Computed values

WMo2VS3O5 (space group Cm) by r²SCAN (remark: doubtful: it includes the strain energy of another functional's geometry) → mixing enthalpy with respect to Cm WMo<sub>2</sub>VS<sub>8</sub> and Cm WMo<sub>2</sub>VO<sub>8</sub> 47.51 meV/atom